DFT results

| formula | symmetry | system | theory | remark | lattice thermal conductivity at 300 K (with only the defect's force-constant change) [W/(m K)] |
|---|---|---|---|---|---|
| 4H-SiC | P63mc | As on Si's site, 4H polytype, quasi-cubic (k) Si site, charge +1, no free-carrier scattering, 1e20 defects/cm³, averaged over directions | HSE06 (partly with r²SCAN force constants) + T-matrix and Boltzmann transport | the same calculation in r2SCAN missed its lab check on dopants that give free carriers; the defect's scattering is probably a little low | 458 |